Computed values

According to r2SCAN, the (101) face of ThNi5Si3 in No. 62 (no spin) has a work function φ of 3.5 eV. According to r2SCAN, the (331) face of Y2CdIn in No. 225 has a work function φ of 3.6 eV.